formula; symmetry; case; method; change in volume [%]
Lu2Ge2O5; P-3m1; at 4 GPa; GGA-PBE; -9.917